| formula | symmetry | method | magnetic moment [μB per atom] |
|---|---|---|---|
| La3NbSi6O18 | P1 | r²SCAN | 0.1 |
| ZnTe | F-43m | HSE | 0.0 |